Computed values

[MACE-MPA-0 (machine-learned potential)] cubic TiMnRuSn in F4̄3m, (110) face, 8.7 Å film: surface energy σ = 1.64 J/m2
[PBEsol+U] tetragonal SmRh₂B₂C in I4/mmm, (100) face, 3.8 Å film (remark: doubtful: it includes the strain energy of another functional's geometry): surface energy σ = 1.91 J/m2
[PET-OMat-S (machine-learned potential)] tetragonal CaZn₂GaSi in I4̄m2, (100) face, 6.0 Å film: surface energy σ = 0.71 J/m2
[WC] LaAgSb2 in P4/nmm, (100) surface, 6.6 Å film (remark: doubtful: it includes the strain energy of another functional's geometry): surface energy σ = 1.02 J/m2
[r²SCAN+rVV10] tetragonal CsLiI₂ in P4/nmm, (100) face, 11.0 Å film (remark: doubtful: it includes the strain energy of another functional's geometry): surface energy σ = 0.19 J/m2
[r2SCAN meta-GGA] tetragonal IrRhCo₂ in I4̄m2, (100) face, 5.4 Å film: surface energy σ = 2.47 J/m2
[GGA-PBEsol] V3P in I-4, (100) surface, 11.6 Å film: surface energy σ = 2.91 J/m2